Calculated properties

Compound, Symmetry, Theory, Perceptual lightness L*, a* value, Colour coordinate b*, C* (CIELAB color)
SrNi2Al, "P6_3/mmc, No. 194", r2SCAN meta-GGA, 76, -2, -1, 2
Nb4MoGe3, "I4/mcm, No. 140", r2SCAN meta-GGA, 79, 2, 2, 3
ScMgGaSn, "Pmmm, No. 47", r2SCAN meta-GGA, 84, -2, 5, 5
Y5PSe4, "I4/mmm, No. 139", r2SCAN meta-GGA, 60, 21, 27, 35
RhPtAuIn, "F-43m, No. 216", r2SCAN meta-GGA, 78, 3, 0.00, 3
LaY2In6, P6/mmm, r2SCAN meta-GGA, 82, -1, 4, 4
Sr2Pt3ZnGe4, "P-4m2, No. 115", r2SCAN meta-GGA, 78, 5, 2, 5
La2Y3ScTe6, C2/m, r2SCAN+rVV10, 52, 19, 14, 23
Ba2Sc2Bi2As, I4/mmm, r2SCAN+rVV10, 69, 1, -3, 3
Ca2SnS, "R-3m, No. 166", r2SCAN+rVV10, 73, 0.00, 12, 12
Ir2Si3, "P6_3/mmc, No. 194", r2SCAN meta-GGA, 72, -3, 3, 4
CaSc3Ru2, "P4/mmm, No. 123", r2SCAN meta-GGA, 74, -1, 9, 9
Cu6Zn, "R-3, No. 148", r2SCAN meta-GGA, 89, 3, 9, 10
MgTiPdAu, "F-43m, No. 216", r2SCAN meta-GGA, 73, 9, -3, 9
Y5Bi4P, "I4/m, No. 87", r2SCAN+rVV10, 69, 0.00, 0.00, 1
MgRu5Si4, "P4/mmm, No. 123", r2SCAN meta-GGA, 68, -1, -3, 3
ScFeRuP2, I-4m2, r2SCAN meta-GGA, 70, 2, -2, 3
LaPd2Si, "Cmcm, No. 63", r2SCAN meta-GGA, 72, 4, -3, 4
Ti2Rh5Si, "Pbam, No. 55", r2SCAN meta-GGA, 80, 1, -3, 3
Sc2IrCu, "P4/mmm, No. 123", r2SCAN meta-GGA, 71, 5, 8, 9
Y10RuAl3, P63/mmc, r2SCAN meta-GGA, 79, -3, 0.00, 3
Ca2Au2Al, C2/m, r2SCAN meta-GGA, 84, 0.00, 6, 6
BaNi3Au2, P6/mmm, r2SCAN meta-GGA, 78, 1, 5, 5
Ga2Sn, "P6_3/mmc, No. 194", r2SCAN meta-GGA, 97, 0.00, 0.00, 0.00
ZnGa12Al7, R-3, r2SCAN meta-GGA, 96, 0.00, 0.00, 0.00
Mg3Zn2In2, "C2/m, No. 12", r2SCAN meta-GGA, 91, -1, -2, 3
TiTaNbRh, "F-43m, No. 216", r2SCAN meta-GGA, 86, -1, 4, 4
CaY4Se5, "R-3m, No. 166", r2SCAN meta-GGA, 73, 13, 56, 58
Hf6Ru5Ir, "Immm, No. 71", r2SCAN meta-GGA, 74, 2, 4, 4
YAuGa4, Cmcm, r2SCAN meta-GGA, 84, 1, -1, 1
Lu5In3, P63/mcm, r2SCAN meta-GGA, 81, -6, 13, 14
C20H20AsF6O4S8, "P-1, No. 2", r2SCAN+rVV10, 39, -1, -12, 12